r2SCAN+rVV10 gives iron thallium germanide (Fe6TlGe) in P4/mmm a density of states within about 0.2 eV of the Fermi energy of 0.496 states/eV per atom, a spin polarization around the Fermi energy of -18.34 % and a largest local spin magnetic moment μ_spin of 2.798 Bohr magnetons.